According to r²SCAN+rVV10//rev-vdW-DF2, CH₃N* → CH₃* + N* on Mo(111) (remark: the same calculation in rev-vdW-DF2 missed its lab check) has an activation barrier from the adsorbed reactant of 1.13 eV.
At the rev-vdW-DF2 level, SiCl₄* → SiCl₃* + Cl* on Rh(211) (remark: this method missed its lab check; the saddle is mainly another motion than the bond's breaking; further bonds break past the saddle) shows an activation barrier from the adsorbed reactant of 0.10 eV and an energy of the transition state relative to the gas-phase reactant of -0.74 eV.
According to RPBE//rev-vdW-DF2, CH₂CH* → CH₂C* + H* on Ru(10-11) has an activation barrier from the adsorbed reactant of 0.17 eV.
According to RPBE//rev-vdW-DF2, CHCO* → CHC* + O* on Ir(211) has an activation barrier from the adsorbed reactant of 1.73 eV.
According to RPBE//rev-vdW-DF2, the reaction Co(iPr-amd)2* → Co(iPr-amd)* + iPr-amd* on Co(0001) (iPr-amd: N,N'-diisopropylacetamidinate) (remark: may be bound too weakly, as this method favours another spin; DFT didn't follow the whole path; the reactant is unbound in this method, so this means little) has an activation barrier from the adsorbed reactant of 1.03 eV.